First-principles data

formula & space group & method & remark & formation energy [eV/atom] \\
\hline
tetragonal ZnNiP & I4/mmm, #139 & r²SCAN+rVV10 & - & -0.4 \\
ZnGe & C2/m & HSE & doubtful: it includes the strain energy of another functional's geometry & 0.2 \\
rhombohedral Rb$_2$ScGaBr$_6$ & R$\bar{3}$, #148 & r²SCAN & - & -1.8 \\
Ga4TeSeS2 & R3m & PBEsol+D3(BJ) & doubtful: it includes the strain energy of another functional's geometry & -0.5 \\
tetragonal AgGa$_2$BiTe$_2$ & I$\bar{4}$m2, #119 & GGA-PBEsol & - & -0.1 \\
rhombohedral Cd$_2$Mg$_5$Se$_7$ & R3m, #160 & LDA & - & -1.0 \\
Cu3In3SiSe8 & P-4 & r²SCAN+SOC & - & -0.5 \\
ZrIr2Zn & P4/mmm & PET-OMat-S (machine-learned potential) & - & -0.7 \\